Computed values

According to optB88-vdW//r²SCAN+rVV10, the reaction MoCl5 → MoCl4* + Cl* at a full inhibitor layer of methanesulfonic acid (bound by MeSO3H → CH3SO3* + ½ H2; 5.6 per nm²), less one molecule per cell, on TiN(100) (clean surface) (surface cell area 1.78 nm²) (remark: not checked against measurements; from a constrained structure, not a true saddle) has a transition-state energy (relative to the separated reactants) of -0.97 eV and a shift of the transition-state energy by the inhibitor (inhibited less uninhibited surface, each at its best site) of 4.10 eV.
According to r²SCAN+rVV10, the reaction Ru(tmm)(CO)3 → Ru(tmm)(CO)2* + CO (Ru(tmm)(CO)3 = tricarbonyl(trimethylenemethane)ruthenium) at a full inhibitor layer of (dimethylamino)trimethylsilane (bound by SiMe3(NMe2) + H* → SiC3H9* + C2H7N; 2.8 per nm²), less one molecule per cell, on w-CoO(0001) with a bridging OH density of 5.7 × 10¹⁴ cm⁻² (Co native oxide model) (surface cell area 1.40 nm²) (remark: not checked against measurements) has a transition-state energy (relative to the separated reactants) of 1.01 eV, an activation barrier (from the adsorbed state) of 1.85 eV, a shift of the transition-state energy by the inhibitor (inhibited less uninhibited surface, each at its best site) of 0.32 eV, a reaction energy (from the separated reactants to the adsorbed products) of 0.58 eV and a reaction energy (from the separated reactants to the separated products) of 0.50 eV.
At the transition-state theory on rev-vdW-DF2//r²SCAN+rVV10 level, the reaction MoO2Br* + H2 → MoHOBr(OH)* on AlN(0001) with every outermost Al atom capped by NH₂ or NH₃ in a 3:1 ratio, after MoO₂Br₂ reacts at N-H* to give N-MoO₂Br* and HBr (1.00 nm² supercell, gas pressure 10 Pa) (remark: not checked against measurements; the adsorbed and transition states count from slightly different forms of the surface; the polar slab has an unscreened field; the precursor's own reaction is doubtful; the product can fall back, so it assumes a further step that takes 1 s; the reference surface relaxed to a lower form; with estimated vibrations) shows a log10 of the net rate per site in s⁻¹, ignoring competing reactions (150 °C) of -21.1, a log10 of the net rate per site in s⁻¹, ignoring competing reactions (250 °C) of -19.0, a log10 of the net rate per site in s⁻¹, ignoring competing reactions (350 °C) of -17.6 and a log10 of the net rate per site in s⁻¹, ignoring competing reactions (450 °C) of -16.6.
At the rev-vdW-DF2//r²SCAN+rVV10 level, the reaction Ru(PhEt)(Et-chd·H)* + H2 → RuH(PhEt)* + Et-chd·H2 on amorphous HfO₂ surface with OH groups at a density of 6.7 nm⁻², following the adsorption step Ru(PhEt)(Et-chd) + O-H* → O-Ru(PhEt)(Et-chd·H)* (surface cell area 1.19 nm²) (remark: not checked against measurements; one patch of a glass that a learned potential made; the precursor's own reaction is doubtful) shows a reaction energy (from the separated reactants to the adsorbed products) of 0.86 eV, a reaction energy (from the separated reactants to the separated products) of 0.99 eV and a desorption energy of the gaseous product of 0.12 eV.
According to optB88-vdW//r²SCAN+rVV10, the reaction Ru(C6H6)(chd·H)* + H2 → Ru(chd·H)(H2)* + C6H6 on amorphous MoO3 with 4.1 OH per nm² (a model of molybdenum's native oxide), carrying the product of O-H* + Ru(C6H6)(chd) → O-Ru(C6H6)(chd·H)* (surface cell area 1.46 nm²) (remark: not checked against measurements; one patch of a glass that a learned potential made; the precursor's own reaction is doubtful) has a reaction energy (from the separated reactants to the separated products) of 0.87 eV.
At the transition-state theory on optB88-vdW//r²SCAN+rVV10 level, the reaction O-H* + MoO2Cl2 → O-MoO2Cl* + HCl at a full inhibitor layer of (dimethylamino)dimethyl(octyl)silane (bound by SiMe2(nOct)(NMe2) + H* → SiC10H23* + C2H7N; 2.8 per nm²), less one molecule per cell, on amorphous SiO2 with 4.1 OH per nm² (1.45 nm² cell, gas at 10 Pa) (remark: not checked against measurements; one patch of a glass that a learned potential made; the reference layer relaxed to a lower form; the slab has a lower form; with estimated vibrations) shows a log10 of the net rate per site in s⁻¹, ignoring competing reactions (250 °C) of -3.2, a log10 of the net rate per site in s⁻¹, ignoring competing reactions (400 °C) of -2.8 and a log10 of the net rate per site in s⁻¹, ignoring competing reactions (550 °C) of -2.5.
According to transition-state theory on rev-vdW-DF2//r²SCAN+rVV10, RuO4 adsorbed on Cu(100), with half a layer of Cl in fourfold hollows (c(2×2)) (1.01 nm² cell, gas at 10 Pa) (remark: not checked against measurements) has a log10 of the equilibrium fractional coverage by the intact molecule, ignoring reactions (250 °C) of -9.1.
According to optB88-vdW//r²SCAN+rVV10, the reaction Hf(MeCp)2Me(OMe) → Hf(MeCp)2(OMe)* + Me* (Hf(MeCp)2Me(OMe) = methoxo(methyl)bis(methylcyclopentadienyl)hafnium) on Al₂O₃ (amorphous, 7.2 surface F per nm²) (surface cell area 2.22 nm²) (remark: r2SCAN+rVV10 missed its lab check on barriers; a lower path may exist; a structure isn't fully relaxed; one patch of a glass that a learned potential made; the slab has a lower form) has an activation barrier (from the adsorbed state) of 1.71 eV and a transition-state energy (relative to the separated reactants) of -0.65 eV.
According to r²SCAN+rVV10, the reaction Hf(NMe2)4 → C8H23HfN4* + H* (by C-H scission, on the surface's metal atoms; Hf(NMe2)4 = tetrakis(dimethylamido)hafnium) at a full inhibitor layer of aniline (bound by aniline → C6H6N* + ½ H2; 3.9 per nm²), less one molecule per cell, on Mo(110), with half a layer of O in threefold hollows (2×1) (1.82 nm² cell) has a Bader charge of the reacting C atom at the transition state of 0.59 e and a Bader charge of the reacting H atom at the transition state of -0.30 e.
According to transition-state theory on rev-vdW-DF2//r²SCAN+rVV10, the reaction MoO2Br2 → MoO2Br* + Br* on clean W(110) (1.13 nm² supercell, gas pressure 10 Pa) (remark: this method missed its lab check on sticking probabilities; a higher saddle may lie on the way; a lower, reacted state exists; the product can fall back, so it assumes a further step that takes 1 s; the saddle may be that of another motion) has a log10 of the net rate per site in s⁻¹, ignoring competing reactions (150 °C) of 1.4, a log10 of the net rate per site in s⁻¹, ignoring competing reactions (250 °C) of 1.1, a log10 of the net rate per site in s⁻¹, ignoring competing reactions (350 °C) of 0.9 and a log10 of the net rate per site in s⁻¹, ignoring competing reactions (450 °C) of 0.7.
According to transition-state theory on rev-vdW-DF2//r²SCAN+rVV10, HfCl4 adsorbed on RuO₂(110) (clean surface) (surface cell area 1.18 nm²) (remark: this method missed its lab check on desorption; its electronic state is in doubt; r2SCAN+rVV10's magnetism here may be an artefact) has a Arrhenius activation energy of molecular desorption (250 °C) of 2.96 eV, a log10 of the rate constant of molecular desorption in s⁻¹ (150 °C) of -17.5, a log10 of the rate constant of molecular desorption in s⁻¹ (250 °C) of -10.7, a log10 of the rate constant of molecular desorption in s⁻¹ (350 °C) of -6.2 and a log10 of the rate constant of molecular desorption in s⁻¹ (450 °C) of -2.9.
At the r²SCAN+rVV10 level, the reaction Hf(NMe2)4 → C8H23HfN4* + H* (by C-H scission; Hf(NMe2)4 = tetrakis(dimethylamido)hafnium) at a full inhibitor layer of benzenethiol (bound by PhSH → C6H5S* + ½ H2; 1.9 per nm²), less one molecule per cell, on bare Ru(0001) (1.57 nm² cell) shows a reacting C-H distance at the transition state of 1.49 Å, a reacting H-Ru distance at the transition state of 1.68 Å and a reacting C-Ru distance at the transition state of 2.28 Å.